First-principles data

| formula | space group | system | functional | remark | result |
|---|---|---|---|---|---|
| oxygen-deficient Mg-doped rutile TiO2 (2 Ti-site Mg and 2 O vacancies in 8 f.u.) | - | lowest-energy configuration found, relaxed to zero stress, space group P1, parent rutile axes with a ≤ b | PBEsol | the same calculation in r2SCAN+rVV10 missed its lab check; the rutile cell is probably only metastable; undoped rutile TiO2 comes out much too soft | soft-mode frequency along the a axis 256 cm⁻¹; soft-mode frequency ω_s in the b direction 126 cm⁻¹; polar soft-mode frequency ω_SM along c 421 cm⁻¹; proportion of the ionic dielectric response along a arising from the soft phonon 0.10; soft-mode fraction of the ionic dielectric tensor component ε_ion,bb 0.15; proportion of the ionic dielectric response along c arising from the soft phonon 0.17 |
| product complex of the gas-phase ligand exchange Ru(C2H5)Cp(CO)2 + AlH(CH3)2 → RuHCp(CO)2 + Al(C2H5)(CH3)2 | - | singlet state | ωB97X-D3(BJ) | - | length of the Ru–C bond that is cleaved in the reaction 4.00 angstrom; MBO of the Ru–C bond that breaks in the reaction 0.00; length of the Al–H bond that is cleaved in the reaction 1.95 angstrom; MBO of the Al–H bond that breaks in the reaction 0.18; distance between the Ru and H atoms that become bonded in the reaction 1.60 angstrom; Mayer bond order of the Ru–H bond formed in the reaction 0.69 |
| gaseous TiCl(NH2)2 | - | name: diamidochlorotitanium | CCSD(T)//ωB97X-D3(BJ) | not checked against measurements; a ground state's spin is unsure | AEA 0.48 eV; anion VDE 0.96 eV |
| the aqueous cleavage of the Si-O bond of Si(OSiH3)2F-OSiH3 (a cluster model of SiO2) by water (helped by NH4⁺) | - | 3 further explicit waters, etchant at 1 mol/L, associative path | ωB97M-V/C-PCM//B3LYP-D4 | this method missed its lab check | Gibbs energy change ΔG for forming the prereaction complex from the separated reactants at 25 °C 42.3 kJ mol⁻¹; Gibbs energy of activation Δ‡G for TS1 measured from the isolated reactants (formation of the Si-O bond, 25 °C) 59.8 kJ mol⁻¹; Gibbs energy change from the separated reactants to the first intermediate (adduct) at 25 °C 53.5 kJ mol⁻¹; second-intermediate free energy referenced to the free reactants (adduct, 25 °C) 81.7 kJ mol⁻¹; free energy of adduct intermediate IM3 with respect to the isolated reactants at 25 °C 72.3 kJ mol⁻¹; relative Gibbs energy of the post-reaction complex (25 °C, separated reactants as zero) 42.8 kJ mol⁻¹ |
| bare (110)-oriented tungsten surface | - | N atom (bonded to 2 C and Si, and to W of the surface; one of 2 alike) of intact adsorbed SiMe2(NMe2)2, coverage 0.88 × 10¹⁴ cm⁻² | r²SCAN ΔSCF on r²SCAN+rVV10 geometries | its lab check passed, but had no case like this; at best metastable, as a reacted form is lower | N 1s core-level binding energy (CLBE, Fermi-level reference, aligned to one measured peak) 399.87 eV |
| zinc-blende SiC | - | H_C, neutral, off-center H, 1 unpaired electron | PBEsol (partly with r²SCAN force constants) + T-matrix and Boltzmann transport | the same calculation in r2SCAN missed its lab check; leaves out scattering by the defect's spin or reorientation; may not be converged in the phonon mesh; from a small supercell, whose images affect the defect strongly | number density of defects degrading the 300 K lattice thermal conductivity by 10% 2.3e+18 per cm³; number density of defects degrading the 300 K lattice thermal conductivity by 50% 4e+19 per cm³ |
| vacancy-compensated Bi-doped ZrO2 (monoclinic, P21/c) with 6.25% Bi on cation sites and 1.56% vacancies on O sites | - | unstressed, disorder represented by a single Zr30Bi2O63 quasirandom cell | PBEsol | - | mean static relative permittivity at constant strain 21.6; smallest principal component of the clamped static dielectric tensor 17.9; intermediate principal value of the clamped static dielectric tensor 22.7; highest principal component of the static clamped-strain permittivity 24.1 |
| third transition state in the aqueous cleavage of the Ge-O bond of Ge(OH)3-OSiH3 (a cluster model of SiGe's oxide) by water | - | 3 further explicit waters, in pure water, associative path; at this point: H transfer | B3LYP-D4/C-PCM | - | distance between the central Ge and the leaving O 1.991 angstrom; imaginary frequency (absolute value) 528 cm⁻¹ |
| an NbOI2-type monolayer of NbOBr2 | - | at +1% biaxial strain, relaxed from a polar start | LDA | not checked against measurements | 2D stress along the metal-oxygen chain axis (positive if tensile) 1.26 N/m; 2D stress along the halogen-bridged axis (positive if tensile) 0.72 N/m |
| anatase cell of 8 TiO2 units in which calcium replaces 1 of the titanium atoms and fluorine replaces 2 of the oxygen atoms | - | most stable configuration found, cell and ions fully relaxed, P-42m symmetry, ideal anatase axes (a ≤ b), single-domain response at fixed strain, T = 0 K | LDA | the same calculation in r2SCAN+rVV10 missed its lab check | mean static dielectric constant ε_0 32.6; static dielectric tensor component ε_aa 38.7; static κ along the b axis 38.7; static relative permittivity along the c axis 20.5 |
| GaAs | - | F_i, -1 charge state, 1 × 10²⁰ defects per cm³, at 300 K within the relaxation time approximation, excluding scattering by free carriers | HSE06 (partly with r²SCAN force constants) + T-matrix and Boltzmann transport | the same calculation in r2SCAN missed its lab check on dopants that give free carriers; the defect's scattering is probably a little low | frequency below which phonons contribute 50% of κ_L 1.9 THz; phonon mean free path Λ corresponding to a normalized cumulative thermal conductivity of 50% 100 nm |
| gas-phase dissociative ionization e⁻ + RhCp(C2H4)(CO) → RhCp(C2H4) + CO⁺ + 2 e⁻ | - | - | ωB97M-V//ωB97X-D3(BJ) | not checked against measurements | thermochemical threshold E_th(0 K) 16.14 eV |
| amorphous SiO2 with 4.1 OH/nm² | - | band of the Si-O stretch of OH bonded to Si (mixed with the motion of the slab's own bonds; 4 modes per cell) at the reacting site before the step O-H* + Hf(NEtMe)4 → O-Hf(NEtMe)3* + HNEtMe, A_cell = 1.5 nm² | r²SCAN+rVV10 | such values missed their lab check in r2SCAN+rVV10; one small patch, and a learned potential made the glass | intensity-weighted band centre (harmonic) 964 cm⁻¹; harmonic band position after H → D exchange 918 cm⁻¹ |
| amorphous In-Ga-O with In:Ga = 2:1 | - | O atom (bonded to 4 In; 3.06 Å from the defect) at interstitial H (charge -1; as a hydroxyl; nearest metals In at 2.4 Å, In at 2.6 Å, In at 2.7 Å, In at 2.8 Å and Ga at 3.1 Å) | r2SCAN | not checked against measurements; a learned potential made the glass; metals trap two of the electrons, and in HSE06 such forms are almost never as stable as charge +1; without the cell's charged background, about 0.2 eV higher per unit of positive charge; with the core hole its sign may differ | O 1s BE shift (initial state only) vs. mean O BE of the defect-free film -0.10 eV; initial-state O 1s core-level shift (CLS) from the same atom's binding energy in the pristine structure 0.19 eV |
| Cu2O(100) with a bridging OH density of 5.6 nm⁻², as a model of the native oxide on Cu | - | reaction O-H* + Ru(PhEt)(Et-chd) → O-Ru(Et-chd)(PhEt·H)* (Ru(PhEt)(Et-chd) = (1-ethyl-1,4-cyclohexadiene)(ethylbenzene)ruthenium), slab cell with a surface area of 1.43 nm² | r²SCAN+rVV10 | not checked against measurements | energy of the adsorbed products relative to the separated reactants -0.32 eV |
| Si(100)-(2×1), with one H on each dimer atom | - | etch step H2O2(g) → OH (on the site's neighbour Si) + OH (on the site's own Si), with the surface's Si-Si parted (the first reaction of H2O2 near the Si-O back bond of (*O)2(*SiH)SiH; O inserted in two of its back bonds), 1.18 nm² cell | transition-state theory on HSE06-D3(BJ)//r²SCAN+rVV10 | r2SCAN+rVV10 missed its lab check on barriers; another bond may react more easily | log10 of the rate of passage through the TS in s⁻¹ per free site from the gas-phase reactant at 1 Torr and 25 °C -8.9; log10 of the rate of passage through the TS in s⁻¹ per free site from the gas-phase reactant at 1 Torr and 250 °C -4.1; log10 of the rate of passage through the TS in s⁻¹ per free site from the gas-phase reactant at 1 Torr and 600 °C -1.3; log₁₀ of the surface reaction rate constant k (s⁻¹) from the adsorbed state at 25 °C -1.6; log₁₀ of the surface reaction rate constant k (s⁻¹) from the adsorbed state at 250 °C 4.4 |
| an N dangling bond (backed by three Ga) with O in place of the N near the interface of Al2SiO5 on GaN(0001) | - | 1.2 Å into the GaN from interface 2, the N face, (000-1), of GaN against Al2SiO5 | HISS | one site in one model; the same calculation in HSE06 missed its lab check | (+2/+1) charge transition level above the VBM of GaN 0.44 eV; (+1/0) charge transition level above the VBM of GaN 1.37 eV |
| the reaction RuOF3* → RuOF2* + F* on Ru(0001) | - | - | harmonic transition-state theory on rev-vdW-DF2 | this method missed its lab check on barriers | decadic logarithm of the forward rate coefficient in s⁻¹ at 200 °C 8.9; decadic logarithm of the forward rate coefficient in s⁻¹ at 300 °C 9.6; decadic logarithm of the forward rate coefficient in s⁻¹ at 400 °C 10.0; log10 of the reverse rate constant in s⁻¹ at 300 °C, per site at unit coverages 6.9 |
| amorphous In-Zn-O with In:Zn = 1:1 | - | In atom (bonded to 6 O; 2.72 Å from the defect) at an O vacancy (charge +2; the missing O was bonded to 4 In; nearest metals In at 2.1 Å, In at 2.3 Å, In at 2.6 Å, In at 2.7 Å and Zn at 3.0 Å) | r2SCAN | not checked against measurements; a learned potential made the glass; includes a lasting rearrangement of the glass; without the cell's charged background, about 0.2 eV higher per unit of positive charge; with the core hole its sign may differ | In 1s BE shift (initial state only) vs. mean In BE of the defect-free film -0.22 eV; initial-state In 1s core-level shift (CLS) from the same atom's binding energy in the pristine structure -0.18 eV |
| amorphous In-Zn oxide (In:Zn = 1:3) | - | O atom (bonded to 2 In and 2 Zn; to 3 In and 1 Zn without the defect; 2.83 Å from the defect) at an O vacancy (charge +2; the missing O was bonded to 2 In and 2 Zn; nearest metals In at 1.6 Å, Zn at 2.8 Å, In at 2.8 Å, Zn at 3.2 Å and Zn at 3.2 Å) | HSE06 on r²SCAN geometries | such values missed their lab check; a learned potential made the glass; includes a lasting rearrangement of the glass | C_Q(¹⁷O) 2.47 MHz |
| polar o-phase (Pca21) HfO2 (001) film with 6 layers of metal ions and vacuum on both sides | - | 1 H2O added per 26 Å² cell on each of the two surfaces, polar c axis, (+) and (−) faces those of the as-cut slab | r²SCAN+rVV10 | not checked against measurements; the film left that phase as it relaxed, and what it became depends on the search | percentage change from bulk in the separation of cation layers 1 and 2 (labelled from the positively polarised face) -8.8 %; percentage change from bulk in the separation of cation layers 2 and 3 (labelled from the positively polarised face) 12.1 %; percentage change from bulk in the separation of cation layers 3 and 4 (labelled from the positively polarised face) -9.0 %; percentage change from bulk in the separation of cation layers 4 and 5 (labelled from the positively polarised face) 12.1 %; percentage change from bulk in the separation of cation layers 5 and 6 (labelled from the positively polarised face) -8.8 % |
| Mo | Im-3m | free-standing 0.45 nm thick (110) film, 2 atomic layers | r2SCAN | - | separation of atomic planes 1 and 2 from the top after relaxation 2.013 angstrom |
| single Fe atom on freestanding monolayer 1H-WSe2 with one W and three adjacent Se atoms removed from the upper face | - | - | RPBE on r²SCAN+rVV10 geometries | the same calculation in r2SCAN+rVV10 missed its lab check | −ΔE_ads at the most stable site, relative to the free atom 4.61 eV; ΔE_min (ref. adatom on pristine sheet) -3.78 eV |
| gas-phase reaction BiCl2(NEtMe) → BiCl2 + NEtMe | - | - | a collision-limit estimate on CCSD(T)//PBE0-D3(BJ) | not checked against measurements | log10 of an upper bound on the high-pressure rate constant in s⁻¹ at 200 °C -1.9; log10 of an upper bound on the high-pressure rate constant in s⁻¹ at 300 °C 1.8; log10 of an upper bound on the high-pressure rate constant in s⁻¹ at 400 °C 4.5 |
| Sb in place of one Pt atom 4.6 Å below the Pt(111) surface | - | - | rev-vdW-DF2 | - | Sb height above the topmost atoms of the clean surface -4.50 angstrom; Sb offset from the lattice site 0.07 angstrom; Sb–Pt NN distance 2.78 angstrom; QTAIM charge of Sb 1.09 e; largest host-lattice atomic displacement u_max 0.09 angstrom |
| CH3NH2* → CH3* + NH2* on HfSi(210) (Si-term., b < c < a) | - | - | optB88-vdW//rev-vdW-DF2 | not checked against measurements | energy change of the surface reaction, each species adsorbed on its own 0.14 eV |
| am-InGaZnO4 | - | In atom (bonded to 6 O at 2.08 to 2.44 Å), pristine, quenched model 6 | r²SCAN with semicore states | such values missed their lab check, which had only other elements; a learned potential made the glass | nuclear quadrupole interaction constant C_Q(¹¹⁵In) 192 MHz |
| amorphous Al2O3 with 7.2 OH/nm² | - | reaction O-H* + SiMe2(C2H4CF3)(NMe2) → O-SiMe2(C2H4CF3)* + HNMe2 (SiMe2(C2H4CF3)(NMe2) = (dimethylamino)dimethyl(3,3,3-trifluoropropyl)silane), slab cell with a surface area of 1.11 nm² | r²SCAN+rVV10 | one patch of a glass that a learned potential made; the saddle covers only part of the step; the slab has a lower form | d_TS(H–N) of the bond formed in the reaction 1.04 angstrom; d_TS(Si–O) of the bond formed in the reaction 2.35 angstrom; d_TS(O–H) of the bond cleaved in the reaction 2.30 angstrom; d_TS(Si–N) of the bond cleaved in the reaction 1.89 angstrom; lower bound on the imaginary frequency along the reaction coordinate at the transition state 41 cm⁻¹; zero-point energy correction to the transition-state energy relative to the separated reactants 0.19 eV |
| ZnCl2(s) | Pna21 | etch reaction ZnCl2(s) + 2 C2H6(g) → Zn(C2H5)2(g) + 2 HCl(g) | ωB97M-V//r²SCAN+rVV10 | only r2SCAN+rVV10 has a lab check's verdict | overall reaction energy per atom removed 4.88 eV |
| O overlayer of adatoms on Al-terminated Al3Ti(110) | - | lateral cell area: 1.4 nm² | RPBE//rev-vdW-DF2 | not checked against measurements; the surface itself rearranges; lies above a mixture of thinner and denser layers in rev-vdW-DF2; may be far too high, as forms that rebuild the surface were set aside | E_form per adsorbate (mean, 12.9 nm⁻², O2(g) reference) -3.82 eV; E_form per adsorbate (mean, 15.0 nm⁻², O2(g) reference) -3.83 eV; E_form per adsorbate (mean, 17.1 nm⁻², O2(g) reference) -3.83 eV |
| one Co atom on free-standing monolayer 1H-MoSe2 with O in place of one Se of the upper face | - | - | rev-vdW-DF2 on r²SCAN+rVV10 geometries | the same calculation in r2SCAN+rVV10 missed its lab check | −ΔE_ads at the most stable site, relative to the free atom 2.09 eV; saddle-point energy for passing through, measured from the free-atom limit -0.94 eV; ΔE_min (ref. adatom on pristine sheet) 0.24 eV; energy at the top of the pass-through path measured from the adatom state on the pristine monolayer 1.39 eV |
| an N dangling bond (backed by three Ga) near the interface of Si3N4 on the polar faces of GaN | - | 0.8 Å into the GaN from interface 2, the N face, (000-1), of GaN against Si3N4, total charge +1, reaction: N-H + H on an anion → bare N + H2 | HSE06 | one path at one site in one model; the end was held apart, and is no minimum; a lower spin state wasn't relaxed; not checked against measurements | final-state energy relative to the isolated neutral dangling bond, gas-phase H2 and a hole at the GaN VBM -0.17 eV |